DFT results

compound & space group & case & method & remark & result \\
\hline
gas-phase ion-pair formation e⁻ + MoMe → Mo⁺ + CH3⁻ + e⁻ & - & - & PBE0-D3(BJ)//ωB97X-D3(BJ) & not checked against measurements & thermochemical threshold Eth(0 K) 9.31 eV \\
the aqueous cleavage of the Si-N bond of Si(NHSiH3)2(OH)-NHSiH3 (a cluster model of silicon nitride) by HF with H3PO4 & - & 3 further explicit waters, etchant at 1 mol/L, its parts already together, associative path & ωB97M-V/SMD//B3LYP-D4 & this method missed its lab check & Gibbs free energy change from the separated reactants to the product complex at 25 °C -37.2 kJ mol⁻¹ \\
Si0.25Ge0.75(001)-(2×1):H, with the reaction site excluded from the H coverage & - & reaction Ge2H6(g) → GeH3* + GeH3* (dissociative adsorption) at the two atoms of one dimer (bare Si and bare Si), surface cell area 2.51 nm² & HSE06-D3(BJ)//r2SCAN+rVV10 with a ωB97M-V cluster correction & not checked against measurements; one random arrangement of the alloy; other bonds change too; the product isn't quite the equation's & reaction energy with the separated reactants as the zero of energy, to the product -1.43 eV \\
Zr-Sn compound Zr5Sn4 & P6_3/mcm, #193 & relaxed using the r2SCAN functional & PBEsol + Boltzmann transport with a constant mean free path & the same calculation in r2SCAN missed its lab check; so anisotropic that a polycrystal's value can lie far from the mean & normal Hall coefficient at 295 K (low field along a, negative for n-type conduction) 1.59 ×10⁻¹⁰ m³/C; weak-field ordinary Hall constant at 295 K for a c-axis field (positive if hole-like) 7.75 ×10⁻¹⁰ m³/C; 295 K ordinary Hall coeff. (low field, avg. over directions, − for electrons, + for holes) 3.64 ×10⁻¹⁰ m³/C \\
CuAu-ordered GaAlAs2 & P-4m2, #115 & Pt_Ga center, chemically ordered alloy, growth conditions giving the lowest formation energy, Δμ(Pt) = -1.24 eV, Δμ(Ga) = -0.64 eV with respect to elemental Pt and Ga & r2SCAN with HSE06 band edges & not checked against measurements & energy of defect formation with the Fermi level at the gap centre 2.76 eV \\
scandium-doped HfO2 in the polar Pca2_1 phase, Sc on 6.25% of cation sites with compensating V_O on 1.56% of O sites & - & one Hf30Sc2O63 quasi-random supercell as a single-domain (001) film, equibiaxial strain of -3%, Voigt axes set with 1 on the long axis and 3 on the polarization vector counted from the fluorite structure & r2SCAN+rVV10 & not checked against measurements & substrate-clamped piezoelectric constant d33,f in the out-of-plane direction -0.83 pm/V \\
slab model of the monoclinic ZrO2 (011) surface (P21/c, free-standing, 8 cation layers) & - & surface loading of 3 HF for every 38 Å² of each face & r2SCAN+rVV10 & not checked against measurements & interlayer relaxation between cation layers 1 and 2 relative to the bulk (numbered from the surface, averaged over both faces) 4.3 %; interlayer relaxation between cation layers 2 and 3 relative to the bulk (numbered from the surface, averaged over both faces) -1.8 %; interlayer relaxation between cation layers 3 and 4 relative to the bulk (numbered from the surface, averaged over both faces) 3.0 %; interlayer relaxation between cation layers 4 and 5 relative to the bulk (numbered from the surface, averaged over both faces) -1.0 % \\
a-SiO2 (4.1 OH/nm²) & - & reaction MoCl5 → MoCl4* + Cl*, 1.45 nm² periodic slab, gas held at 10 Pa & transition-state theory on HSE06-D3(BJ)//r2SCAN+rVV10 & r2SCAN+rVV10 missed its lab check on sticking probabilities; one patch of a glass that a learned potential made; the slab has a lower form; with estimated vibrations & log k (base 10, k in s⁻¹) for the surface reaction from the adsorbed state at 250 °C -16.2 \\
silicon (110) surface, fully hydrogen-terminated with one H per top Si atom, after adsorbing 9.6 H per nm² & - & reaction 1/2 H2(g) → H(surface), surface unit cell of 1.25 nm² & rev-vdW-DF2//r2SCAN+rVV10 & r2SCAN+rVV10 missed its lab check on metals; a rebuilt layer, which a real surface needn't reach & mean differential reaction energy over the range from zero to this coverage 0.10 eV; mean ΔE_rxn from 6.4 nm⁻² up to this coverage 0.17 eV \\
epsilon-Cu3Sn & Pmmn & (110) top surface, current in that plane and perpendicular to [001], single crystal with fully diffuse surfaces, with the a axis shorter than b & r2SCAN + a Boltzmann size-effect model & not checked against measurements; its bulk resistivity comes from a calculation that missed its lab check & electrical resistivity at T = 295 K for a square cross-section interconnect line with 5 nm width 24.6 μΩ cm; electrical resistivity at T = 295 K for a square cross-section interconnect line with 10 nm width 15.3 μΩ cm; electrical resistivity at T = 295 K for a square cross-section interconnect line with 20 nm width 10.5 μΩ cm \\
clean (111) surface of copper & - & bis(cyclopentadienyl)cobalt adsorbed, 0.88 nm² surface unit cell & RPBE//r2SCAN+rVV10 & not checked against measurements & molecular adsorption energy, E(surface + molecule) − E(surface) − E(molecule) 0.03 eV \\
underdense amorphous InGaZnO4 of density 5.24 g/cm³ & - & Zn atom (with a share of the trapped electrons; neighbours O at 1.95, 1.97 and 1.99 Å; nearest metal Ga at 2.44 Å; 1.52 Å from the defect) at an O vacancy (charge 0; the missing O was bonded to 2 Ga and 1 Zn; nearest metals Zn at 1.5 Å, Ga at 1.5 Å, Ga at 2.6 Å, In at 3.3 Å and In at 3.8 Å) & r2SCAN meta-GGA & not checked against measurements; a learned potential made the glass; includes a lasting rearrangement of the glass; with the core hole its sign may differ & Zn 1s BE shift (initial state only) vs. mean Zn BE of the defect-free film 0.15 eV; initial-state Zn 1s core-level shift (CLS) from the same atom's binding energy in the pristine structure 0.33 eV \\
Se + I system (two neutral atoms in free space) & - & lowest-energy electronic solution found, vs. two non-interacting atoms & scalar-relativistic Hartree-Fock & not checked against measurements & interaction energy at a separation of 0.3 Å 10612.0 eV; interaction energy at a separation of 0.35 Å 7228.7 eV; interaction energy at a separation of 0.4 Å 5058.3 eV; interaction energy at a separation of 0.45 Å 3566.4 eV; interaction energy at a separation of 0.5 Å 2598.9 eV; interaction energy at a separation of 0.6 Å 1487.0 eV \\
reaction in which H2O2 oxidizes the Si-Si bond of the silicon model cluster Si(SiH3)2(OH)-SiH3 in water & - & alternative to the lowest reaction path found, via single-step oxidation, 2 extra explicit waters, c(etchant) = 1 mol/L & LC-ωPBE-D3(BJ)/SMD//B3LYP-D4 & this method missed its lab check & largest free energy barrier at 25 °C measured from the reactants or any preceding minimum 129.6 kJ mol⁻¹ \\
gas-phase dissociative ionization e⁻ + SiH3(hmds) → SiH3⁺ + hmds + 2 e⁻ & - & hmds: bis(trimethylsilyl)amido & PBE0-D3(BJ)//ωB97X-D3(BJ) & not checked against measurements & thermochemical threshold Eth(0 K) 12.61 eV \\
reaction BH3* + F* → BH2* + HF* on Mo(110) precovered with 10.7 F per nm² & - & 1.12 nm² surface supercell & RPBE//rev-vdW-DF2 & the layer rearranges into a higher form than its reference, and a lower one may exist; an adsorbed state may be short-lived; the layer has a lower arrangement that the search missed & reverse activation barrier from the separately adsorbed products 1.04 eV \\
gallium nitride (GaN) & - & Ga_N center, charge 0, spin 1, about C3v symmetry, nucleus: Ga with 4 N at 1.95 to 1.96 Å, 3.73 Å from the atom with the most spin, mean of 3 alike & HSE06 hybrid DFT & the isotropic part lacks core polarization & smallest-magnitude principal value of the ⁶⁹Ga hyperfine tensor -9.68 MHz; middle principal value of A(⁶⁹Ga) by magnitude -10.2 MHz; ⁶⁹Ga principal hyperfine coupling constant (largest in magnitude) -10.6 MHz \\
pristine surface of amorphous HfO2 & - & - & PBEsol ΔSCF on r2SCAN+rVV10 geometries & its lab check passed, but had no case like this; one small patch, and a learned potential made the glass; its calibration, in a metal, may not carry over & binding energy Eb of the 4f7/2 level of interior hafnium approximately 5 Å deep (with respect to the vacuum level, aligned to one measured peak) 21.44 eV \\
monoclinic P21/c HfO2 with 12.5% of the cation sites substituted by P and 3.12% left vacant for charge compensation & - & relaxed lattice parameters and positions (zero stress), one Hf27P4O64 SQS, no configurational averaging & r2SCAN+rVV10 & - & Born effective charge Z* of P (average) 4.07 e; Born effective charge Z* of Hf (average) 5.09 e; Born effective charge Z* of O (average) -2.40 e \\
a free-standing (011) film of 8 cation layers cut from polar orthorhombic (Pca21) Hf0.5Zr0.5O2 & - & polar axis c, Hf and Zr in alternate planes, with 1 H2O taken up on each face and 1 × (H⁺ taken off on the positive face and H⁺ added on the negative face) per 37 Å² cell & r2SCAN on r2SCAN+rVV10 geometries & not checked against measurements; sensitive to the arrangement of H & difference in vacuum energy level, positively poled face minus negatively poled face 0.26 eV \\
amorphous oxide of Ga and Zn in the atomic ratio 1:2 & - & Zn atom (neighbours O at 1.86, 1.96 and 2.13 Å; nearest metal Zn at 2.51 Å; 2.03 Å from the defect) with the most spin in its sphere at an O vacancy (charge +1; the missing O was bonded to 1 Ga and 3 Zn; nearest metals Zn at 2.0 Å, Zn at 2.1 Å, Zn at 2.3 Å, Zn at 3.0 Å and Ga at 3.0 Å) & HSE06 on r2SCAN geometries & not checked against measurements; a learned potential made the glass; the isotropic part lacks core polarization; this form is never the stable one in HSE06 & ⁶⁷Zn isotropic hyperfine parameter A_iso 292 MHz; smallest-magnitude principal value of the ⁶⁷Zn hyperfine tensor 279 MHz; principal value of A(⁶⁷Zn) with the second-largest magnitude 282 MHz; ⁶⁷Zn hyperfine principal value (largest in magnitude) 315 MHz \\
clean (0001) surface of ruthenium & - & reaction [C5H7O2]* + Ru(cymene)(chd) → [C5H7O2]Ru(cymene)* + chd (Ru(cymene)(chd) = (1,3-cyclohexadiene)(p-cymene)ruthenium) at a full inhibitor layer of acetylacetone (enol) (bound by Hacac → C5H7O2* + ½ H2; 2.5 per nm²), less one molecule per cell,, 1.57 nm² surface unit cell & r2SCAN+rVV10 & not checked against measurements; a spectator ligand has slipped on or left its metal; other bonds change too & ΔE_rxn (separated reactants → separated products) 0.25 eV \\
the gas-phase dissociative ionization e⁻ + ZrF4(C2H4) → ZrF4 + C2H4⁺ + 2 e⁻ & - & - & B2GP-PLYP-D3(BJ)//ωB97X-D3(BJ) & not checked against measurements & thermochemical threshold Eth(0 K) 10.63 eV \\
wurtzite Al0.75Sc0.25N with Ti on 8.33% of the cation sites and C on 8.33% of the anion sites & - & stress-free, one quasi-random Al32Sc12Ti4C4N44 cell, single domain & HSE06 hybrid DFT & the same calculation in r2SCAN+rVV10 missed its lab check & piezoelectric modulus d33 20.7 pm/V; piezoelectric modulus d31 -7.2 pm/V; piezoelectric modulus d15 -1.7 pm/V; effective piezoelectric coefficient d33,f of a clamped film along c 11.93 pm/V \\
amorphous oxide of Ga and Zn in the atomic ratio 1:1 & - & O atom (bonded to 2 Ga and 1 Zn; 2.74 Å from the defect) at an O vacancy holding two H (charge +2; as one H on metal and a hydroxyl; the missing O was bonded to 2 Ga and 2 Zn; nearest metals Ga at 1.8 Å, Zn at 2.6 Å, Zn at 2.9 Å, Ga at 3.0 Å and Zn at 3.1 Å) & r2SCAN meta-GGA & such values missed their lab check; a learned potential made the glass & C_Q (e²qQ/h) of ¹⁷O 5.83 MHz; EFG asymmetry parameter η 0.35 \\
a-Al2O3 (7.2 OH/nm²) & - & full inhibitor layer of 2,2,6,6-tetramethyl-3,5-heptanedione (enol) (bound by Hthd + OH* → C11H19O2* + H2O), 1.11 nm² supercell, coverage of 1.8 molecules/nm² & rev-vdW-DF2//r2SCAN+rVV10 & r2SCAN+rVV10 missed its lab check on layers' densities and losses; one patch of a glass that a learned potential made; the slab has a lower form & average ΔE of reaction per molecule -0.74 eV; reaction energy for reinstating the most weakly bound molecule in the layer -0.73 eV \\
In-Ga-Zn oxide (amorphous, 1:2:1 metal atomic ratio) & - & O atom (bonded to 1 In and 2 Ga; 2.78 Å from the defect) at an O vacancy (charge 0; the missing O was bonded to 1 In, 2 Ga and 1 Zn; nearest metals Ga at 1.6 Å, In at 1.7 Å, Ga at 2.5 Å, Zn at 2.6 Å and In at 3.8 Å) & r2SCAN meta-GGA & such values missed their lab check; a learned potential made the glass & C_Q (e²qQ/h) of ¹⁷O 5.00 MHz; EFG asymmetry parameter η 0.59 \\
gas-phase dissociative ionization e⁻ + dmp → (CH3)2NCH2CHCH2 + H⁺ + 2 e⁻ & - & parent molecule: 3-dimethylaminopropyl radical & ωB97M-V//ωB97X-D3(BJ) & not checked against measurements & thermochemical threshold Eth(0 K) 14.85 eV \\
amorphous In-Ga-Zn oxide (In:Ga:Zn = 10:1:1) & - & O atom (bonded to 3 In and 1 Zn at 2.08 to 2.21 Å), defect-free, quenched sample 2 & r2SCAN with semicore states & such values missed their lab check; a learned potential made the glass & C_Q (e²qQ/h) of ¹⁷O 2.77 MHz \\
O vacancy with 2 of its neighboring O swapped for 2 N, near the a-Al2O3/a-InGaZnO4 interface & - & z = 0.2 Å into amorphous InGaZnO4, with z = 0 at interface 1 & r2SCAN meta-GGA & one site in one model; shallow levels aren't counted; includes a wider rearrangement of the stack & charge state stable throughout the band gap of amorphous InGaZnO4 4 e \\
amorphous In-Ga-Zn oxide (In:Ga:Zn = 3:1:1) & - & In atom (with a share of the trapped electrons; neighbours O at 2.17, 2.19, 2.22 and 2.28 Å; nearest metal In at 2.80 Å; 1.95 Å from the defect) at an O vacancy (charge 0; the missing O was bonded to 3 In; nearest metals In at 1.7 Å, In at 2.0 Å, In at 2.6 Å, Zn at 3.3 Å and In at 3.6 Å) & HSE06 ΔSCF on r2SCAN geometries & not checked against measurements; a learned potential made the glass & XPS chemical shift ΔEb of the In 3d level relative to its mean in the defect-free film -0.32 eV \\
In-Ga-Zn oxide (amorphous, 3:1:2 metal atomic ratio) & - & Ga atom (neighbours O at 1.83, 1.86 and 1.93 Å; H at 1.58 Å; nearest metal Zn at 2.98 Å; 1.58 Å from the defect) at interstitial H (charge -1; as H on metal; nearest metals Ga at 1.6 Å, In at 2.2 Å, Zn at 3.2 Å, Zn at 3.3 Å and Zn at 3.3 Å) & HSE06 ΔSCF on r2SCAN geometries & not checked against measurements; a learned potential made the glass; usually not the lowest form at this charge; without the cell's charged background, about 0.2 eV higher per unit of positive charge & XPS chemical shift ΔEb of the Ga 2p level relative to its mean in the defect-free film -0.36 eV \\